First-principles data

r²SCAN+rVV10 gives the reaction Ru(tmm)(CO)3 → C7H5O3Ru* + H* (by C-H scission; Ru(tmm)(CO)3 = tricarbonyl(trimethylenemethane)ruthenium) at a full inhibitor layer of methanethiol (bound by MeSH → CH3S* + ½ H2; 6.3 per nm²) on bare Ru(0001) slab (slab cell with a surface area of 1.57 nm²) (remark: not checked against measurements; an unconfirmed saddle; the inhibitors move aside, over an unknown barrier) an energy of the transition state with respect to the separated reactants of 1.66 eV, an Ea from the adsorbed state of 2.22 eV and a ΔE‡ shift of the TS level by the inhibitor (inhibited − uninhibited, best site on each) of 5.29 eV.

ωB97M-V//r²SCAN+rVV10 predicts that H2 adsorbed on a full inhibitor layer of CF3COOH (bound by CF3COOH + NH2* → C2O2F3* + NH3; 3.4 per nm²) on amorphous Si3N4 with 4.3 NH2 and 4.3 NH per nm² (1.16 nm² cell) (remark: r2SCAN+rVV10 missed its lab check on layers' densities and losses; one patch of a glass that a learned potential made; the slab has a lower form) has an adsorption energy of the intact molecule, negative when bound of -0.13 eV.

DFT-r2SCAN predicts that 3C-SiC (F-43m) with Sb on 3.7% of the C sites (1.8×10²¹ cm⁻³) (periodic array of neutral dopants, at the undoped r2SCAN lattice, no spin-orbit coupling) (remark: the same calculation in HSE06 missed its lab check) has an optical mass for the same number of electrons added to the frozen bands of the undoped host of 0.381 m_0 and a bare plasma frequency ωp of the pristine host under rigid-band n-type doping to the same carrier density of 2.55 eV.

RPBE predicts that Heusler AlZrCu2 (remark: not checked against measurements) has an e-ph coupling constant of 0.363, an electron–phonon transport coupling parameter of 0.419 and a logarithmically averaged phonon energy ħω_log of 12.1 meV.

HSE06 ΔSCF on r²SCAN+rVV10 geometries gives a Xe atom (no bond to the surface) of reacted XeF2 (split into Xe (with no bond to the surface), F (on Si) and CH3F (with CH3 from the slab, with no bond to the surface)) on α-cristobalite SiO2(101) slab terminated by 2.4 Me3SiO and 2.4 OH groups per nm² of surface (coverage = 0.61/nm2) (remark: its lab check passed, but had no case like this; one of several forms of this termination; other products may be lower) a Xe 3d5/2 binding energy (referenced to the vacuum level of the adsorbate-free surface, calibrated to one measured line) of 675.18 eV.

PBE0-D3(BJ)//ωB97X-D3(BJ) predicts that gaseous SeO2F (name: fluorodioxoselenium) (remark: this method's mean absolute error is over its lab check's limit) has an adiabatic electron affinity (AEA) of 4.22 eV.

DFT (LDA) predicts that polar orthorhombic (Pca21) Hf0.5Zr0.5O2 with La on 12.5% of the cation sites, Ti on 6.25% of the cation sites and compensating vacancies on 3.12% of the O sites (stress-free, one quasi-random Hf13Zr13La4Ti2O62 cell, uniform polarization reversal with the polar and spacer layers swapping roles) (remark: not checked against measurements; includes an atom's hop to another site) has an energy barrier for polarization reversal of 36.7 meV per formula unit, a reaction energy of polarization switching, E_final − E_initial, without dopant rearrangement of 33.3 meV per formula unit and a spontaneous polarisation along c, taken as half the switched charge of 40.6 μC/cm2.

r²SCAN+rVV10 predicts that the 180° domain wall on (010) in polar orthorhombic (Pca21) HfO2 (with the tetragonal pattern kept and the polar layers in register, strained across the polar axis by -3% along a and 0% along b) (remark: not checked against measurements) has a σDW of 453.6 mJ/m², a barrier for rigid one-step wall motion, O staying in its cation tetrahedron of 41.4 mJ/m², an E_crit for rigid DW motion (0 K, O remaining in its cation tetrahedron) of 3.7 MV/cm, a change in polarization across the wall, with oxygen staying in its cation tetrahedron of 116.4 μC/cm2 and an excess length normal to the domain wall of 5 pm.

DFT-r2SCAN gives a free-standing 0.61 nm diameter [100] nanowire of copper [#225] (9 atoms/cell) a fraction of bulk bonds broken in the ideal cut (bond cutoff 3.03 Å) of 41 % and a fraction of undercoordinated atoms in the ideal bulk-cut structure of 89 %.

HSE06 + Boltzmann transport with a constant mean free path predicts that scandium copper silicide (ScCu2Si2) [#139] (r2SCAN-optimized geometry) (remark: the same calculation in r2SCAN missed its lab check) has an initial slope dρ_H/dB of the ordinary Hall resistivity for B ∥ a at 295 K (negative if electron-like) of 1.98 ×10⁻¹⁰ m³/C, an ordinary Hall resistivity per unit field ρH/B at 295 K for weak B along c (negative for electron-like conduction) of 0.984 ×10⁻¹⁰ m³/C and an ordinary Hall coefficient R0 in the weak-field limit at 295 K, averaged over directions (negative for electron-like carriers) of 1.65 ×10⁻¹⁰ m³/C.

r²SCAN+rVV10 predicts that P on Mo's site in 2H-MoS2 [P63/mmc] has a number of unpaired spins in charge state 0 of 1, a number of unpaired spins in charge state -1 of 0.0 and a m_loc(P), q = 0, PAW-sphere projection of 0.01 μB.

r²SCAN on HSE06 geometries predicts that C on O's site in monoclinic ZrO2 [P21/c] (charge +2, spin 1, on the O site with 3 Zr at a mean 2.09 Å, about C1 symmetry, nucleus: O with 1 C at 1.32 Å and 2 Zr at 2.19 to 2.23 Å, 1.32 Å from the atom with the most spin) (remark: this charge is never the stable one; the ground state is unsure) has an e²qQ/h for ¹⁷O of -5.53 MHz and a net spin within the atom's Voronoi cell of 0.252 electrons.

rev-vdW-DF2 gives Ti(NMe2)4 adsorbed on bare Mo(110) (molecular adsorption, coverage 0.89 nm⁻²) (remark: the same calculation in r2SCAN+rVV10 missed its lab check) a binding energy to the surface (negative if bound) of -3.11 eV.

transition-state theory on HSE06-D3(BJ)//r²SCAN+rVV10 gives the reaction O-H* + SiH4 → O-SiH3* + H2 (first ligand exchange) on hydroxylated α-Al2O3(0001), with 15.3 bridging OH per nm² (1.37 nm² cell) (remark: r2SCAN+rVV10 missed its lab check on barriers) a log10 of the number of barrier crossings per second per free site from the gas at 1 Torr, 100 °C of -13.6, a log10 of the number of barrier crossings per second per free site from the gas at 1 Torr, 200 °C of -10.2, a log10 of the number of barrier crossings per second per free site from the gas at 1 Torr, 300 °C of -8.1, a log10 of the number of barrier crossings per second per free site from the gas at 1 Torr, 400 °C of -6.5, a common logarithm of the rate constant in s⁻¹ for the adsorbed reactant to cross the barrier at 100 °C of -8.5 and a common logarithm of the rate constant in s⁻¹ for the adsorbed reactant to cross the barrier at 200 °C of -4.4.

HSE06 on r²SCAN geometries predicts that an O atom (bonded to 1 In, 1 Ga and 1 Zn; 3.56 Å from the defect) at an O vacancy (charge 0; the missing O was bonded to 1 In and 3 Zn; nearest metals Zn at 1.6 Å, In at 1.7 Å, Zn at 1.8 Å, Zn at 2.8 Å and Zn at 3.3 Å) in amorphous InGaZnO4 (a-InGaZnO4) (remark: such values missed their lab check; a learned potential made the glass; includes a lasting rearrangement of the glass) has a ¹⁷O quadrupole coupling constant (C_Q) of -3.43 MHz.

rev-vdW-DF2 gives Sb_Se in free-standing monolayer 2H-MoSe2 (remark: such values missed their lab check) a (+/0) charge transition level above the VBM of -0.23 eV, a (+/0) charge transition level below the CBM of 1.72 eV, a vacuum-aligned ε(+1/0) of -5.76 eV, a (0/-) charge transition level above the VBM of 0.53 eV, a (0/-) charge transition level below the CBM of 0.96 eV and a vacuum-aligned ε(0/-1) of -5.00 eV.

LAK on r²SCAN geometries gives an O atom (bonded to 2 In, 1 Ga and 1 Zn at 1.91 to 2.25 Å) in amorphous 1:3:2 indium-gallium-zinc oxide (quenched structure 5, no defects) (remark: such values missed their lab check; a learned potential made the glass) a ¹⁷O quadrupole coupling constant (C_Q) of -2.69 MHz.

LAK + Boltzmann transport with a constant mean free path predicts that magnesium iridium arsenide (Mg4Ir7As6) [#229] (r2SCAN-optimized geometry) (remark: the same calculation in r2SCAN missed its lab check) has an apparent charge-carrier density from the modulus of the mean Hall constant at 295 K of 1.13 ×10²² cm⁻³ and a Hall mobility per nanometre of carrier mean free path (T = 295 K) of 2.09 cm²/(V s).

r²SCAN+rVV10 predicts that a free-standing (101) slab of tetragonal (P42/nmc) HfO2 with 6 cation layers (indexed on a 3.6 × 3.6 × 5.2 Å cell, bare, doped with 1 Ce for Hf per 45 Å² cell, dopants in the second cation layer) (remark: not checked against measurements; the doped film is only metastable) has a mean effective co-ordination number of cerium of 7.9, an average nearest-neighbor bond length of Ce of 2.305 Å, a mean Ce Bader charge of 2.40 e and a mean per-bond change in bond vector at large distances from the dopants of 0.02 Å.

harmonic transition-state theory on optB88-vdW//rev-vdW-DF2 gives CH3C* -> CH2C* + H* on γ-TiAl(110) with Al termination (remark: the same calculation in rev-vdW-DF2 missed its lab check on barriers) a log10 of the forward rate coefficient in s⁻¹ at 200 °C of 3.5, a log10 of the forward rate coefficient in s⁻¹ at 300 °C of 5.0, a log10 of the forward rate coefficient in s⁻¹ at 400 °C of 6.1 and a log10 kb (s⁻¹ per site, unit coverages) at 300 °C of 4.6.

PBEsol on r²SCAN+rVV10 geometries gives the 180° domain wall on the (10-10) plane in wurtzite Al0.583Mg0.278Ta0.139N (inversion boundary IDB* with zigzag structure, one sample of random alloy disorder on 216 sites) (remark: not checked against measurements; the walls aren't all flat) a σDW of 171 mJ/m² and a mean barrier for sideways motion of the flat domain wall by one step of 248 mJ/m².

ωB97M-V//ωB97X-D3(BJ) predicts that the gas-phase dissociative ionization e⁻ + MoH(CO)4 → MoH(CO)3⁺ + CO + 2 e⁻ (remark: not checked against measurements) has an Eth (thermochemical, 0 K) of 8.50 eV.

rev-vdW-DF2//r²SCAN+rVV10 predicts that the reaction Ge-H* + Hf(NMe2)4 → Ge-Hf(NMe2)3* + HNMe2 (ligand exchange on a hydrogen-ended surface) on Ge(100)-(2×1), with one H on each dimer atom (1.28 nm² cell) (remark: not checked against measurements) has an adsorption energy before reaction (negative if bound) of -0.61 eV, an energy of reaction between isolated reactants and isolated products of -0.45 eV, an energy change from separated reactants to products still adsorbed on the surface of -0.80 eV and a desorption energy of the gaseous product of 0.34 eV.

rev-vdW-DF2 predicts that Ti(CH3)Cl2 adspecies on the Si termination of C54 TiSi2(111) (remark: this method missed its lab check; a pose that displaces a surface atom is lower) has a formation energy referenced to solid Ti and gas-phase CH4, HCl and H2 of -2.79 eV.

rev-vdW-DF2 predicts that atomic Sc adsorbed on Al/Sc-terminated Al3Sc(111) precovered with 10.3 N per nm² (lateral cell area: 1.16 nm²) (remark: the surface itself rearranges; may include a further rebuilding of the surface) has a smallest bond length between Sc of the adsorbate and Al of the surface of 2.75 Å.

RPBE ΔSCF on r²SCAN+rVV10 geometries gives an O atom (bonded to O, and to Al and Ni of the surface; one of 2 alike) of intact adsorbed O3 on pristine NiAl (110) facet (coverage = 1.08/nm2) (remark: not checked against measurements; at best metastable, as a reacted form is lower) an O 1s binding energy plus the adsorbate-free surface's work function, minus the same level's binding energy for O bonded to O in gas-phase O3 of -5.55 eV.

PBE0-D3(BJ)//ωB97X-D3(BJ) gives the gas-phase dissociative electron attachment e⁻ + BMe(OiPr) → BMe + OiPr⁻ (remark: not checked against measurements) an Eth (thermochemical, 0 K) of 3.27 eV.

RPBE on r²SCAN geometries predicts that a Fe_N center in titanium nitride [#225] (remark: not checked against measurements) has an E_sol(Fe) vs. bulk Fe and N2 of 5.92 eV.

LC-ωPBE-D3(BJ)/SMD//B3LYP-D4 with no outer waters gives the aqueous conversion of [Zn(C4H4O6)(OH)(H2O)3]⁻ (distorted trigonal bipyramidal, singlet, ligand bound by 1 carboxyl O, protonated at alcohol O ×2) to [Zn(C4H4O6)(OH)(H2O)2]⁻ (trigonal bipyramidal, singlet, ligand bound by 1 alcohol OH and 1 carboxyl O, protonated at alcohol O and coordinated alcohol O) (balanced by liquid water; ligand, in any protonation state: L-tartrate) (remark: not checked against measurements) a standard Gibbs energy change (ΔG°, 25 °C) of -14.3 kJ mol⁻¹.

r²SCAN+rVV10 gives the reaction La* + 3 F* + 3 HI(g) → La vacancy + LaI3(g) + 3 HF(g) at a top La atom (originally bonded to 9 F) on LaF3(0001) (A = 1.33 nm² per surface cell) (remark: this method missed its lab check on which materials etch) an overall ΔE per removed atom of 6.52 eV.

r²SCAN + Boltzmann transport with a constant mean free path predicts that intermetallic Cs2In3 [#139] (r2SCAN-optimized geometry) (remark: this method missed its lab check; its Fermi surface is small, so slight doping could change this greatly; it has a gap, or nearly one, in some functional, so may be no metal; the mean Hall coefficient's sign depends on the scattering that is assumed; may not be converged; the bands' parts of the mean Hall coefficient nearly cancel, so unequal scattering could change even its sign; so anisotropic that a polycrystal's value can lie far from the mean) has an initial slope dρ_H/dB of the ordinary Hall resistivity for B ∥ a at 295 K (negative if electron-like) of 1170 ×10⁻¹⁰ m³/C, an ordinary Hall resistivity per unit field ρH/B at 295 K for weak B along c (negative for electron-like conduction) of -1700 ×10⁻¹⁰ m³/C and an ordinary Hall coefficient R0 in the weak-field limit at 295 K, averaged over directions (negative for electron-like carriers) of 216 ×10⁻¹⁰ m³/C.

HSE06 on r²SCAN geometries predicts that a Zn atom (bonded to 4 O at 1.89 to 2.08 Å) in amorphous ternary oxide containing gallium and zinc in a mole ratio of 1 to 5 (quenched structure 1, no defects) (remark: such values missed their lab check; a learned potential made the glass) has a ⁶⁷Zn quadrupolar coupling constant C_Q of -34.8 MHz.